| formula | space group | case | functional | remark | formation energy [eV] |
|---|---|---|---|---|---|
| Ba2GaSnAs | P-1 | neutral Sn-on-As antisite, 30-atom cell, from the pure elements | r2SCAN meta-GGA | - | 2.22 |
| tetragonal As3 Cu1 Ni4 Y2 | No. 115 | neutral As vacancy defect (4-fold site), 30 atoms per supercell, pure elements as reference | MS1 | doubtful: it includes the strain energy of another functional's geometry | 3.74 |
| rhombohedral Cd7 Hg1 S7 Se1 | No. 160 | neutral Cd vacancy defect (site 7 of 7), 48 atoms per supercell, pure elements as reference | TM | doubtful: it includes the strain energy of another functional's geometry | 3.91 |
| trigonal Ga1 Sc3 Zn2 | No. 164 | neutral Zn vacancy defect, 36 atoms per supercell, pure elements as reference | DFT (PBEsol) | - | 1.60 |
| hexagonal Co4 Nb1 Ta1 | No. 187 | neutral Co-on-Nb antisite, 36 atoms per supercell, pure elements as reference | r²SCAN+rVV10 | - | 0.09 |
| rhombohedral Al2 B2 P3 Sb1 | No. 160 | neutral Sb-on-P antisite (site 3 of 3), 32 atoms per supercell, pure elements as reference | r2SCAN meta-GGA | - | 0.51 |
| tetragonal Bi1 Hf2 Pt9 | No. 123 | neutral Pt vacancy defect (site 3 of 4), 24 atoms per supercell, pure elements as reference | r2SCAN meta-GGA | - | 1.97 |
| Pd9GaSn2 | I4mm | neutral Pd vacancy (site 4 of 6), 24-atom cell, from the pure elements | HSE06 hybrid DFT | doubtful: it includes the strain energy of another functional's geometry | 1.18 |